Computed values

Within the study of a defect (r²SCAN+rVV10, against HSE06's band edges), interstitial Cu in In7AlSb8 (space group F-43m) is found to have a mid-gap defect formation energy in the most favourable chemical-potential limit of 1.24 eV and an interstitial E_f at EF = Eg/2 (elemental chemical potential) of 1.13 eV.